First-principles data

Calculations on rhombohedral Ti3HfC3N (R3m, no. 160) (biaxially strained by -1% in the (0001) plane) with LAK yield a density of states within about 0.2 eV of the Fermi energy of 0.160 states/eV per atom.
With RPBE, we obtain for trigonal CuMgSrAs2 (P3m1, no. 156) a density of states within about 0.2 eV of the Fermi energy of 0.502 states/eV per atom.